formula  space group  functional  per-atom electron population of the occupied Hf(5d) states  occupied Hf 5d band centre relative to EF [eV]  per-atom electron population of the occupied Rh(4d) states  occupied Rh 4d band centre relative to EF [eV]  per-atom electron population of the occupied In(5s) states  occupied In 5s band centre relative to EF [eV]
Hf5Rh6In  No. 71  DFT-r2SCAN  2.8  -3.37  8.3  -3.31  1.1  -6.99